Simulation summary

[v2-sregTM] Pt3In2 [P63/mmc] (remark: doubtful): DOS within ~0.4 eV of E_F = 0.224 states/eV per atom